First-principles data

With r²SCAN+D3(BJ), we obtain for ordered In₀.₅Al₀.₅P₀.₂₅Sb₀.₇₅ [R3m] an average volume per atom of 29.4 Å³/atom. With PET-OMat-S (machine-learned potential), we obtain for ordered Cd₀.₈Hg₀.₂Te [I4̄m2] a formation energy of -0.40 eV/atom. Calculations on Ag2HgSiS3Se [Cm] with SevenNet-0 (machine-learned potential) yield an incompressibility of 47 GPa. With r²SCAN, we obtain for Hf2CrMn2Fe [C2/m] (remark: doubtful) a formation energy of -0.15 eV/atom.